According to r2SCAN+U, FeNd3O6 (No. 36) has a μ_net without 4f moments of 5 μB per formula unit and a μ₀M (excl. 4f moments) of 0.39 T.
At the r2SCAN level, Ba2ErPuO6 (C2/m) shows a μ_net without 4f moments of 0.00 μB per formula unit.
At the r2SCAN+rVV10 level, Tl2Sm2NpS6 (C2/m) shows a μ_net without 4f moments of 0.00 μB per formula unit.
According to r2SCAN, Tb3CoGaS7 (P63) has a μ_net without 4f moments of 0.00 μB per formula unit.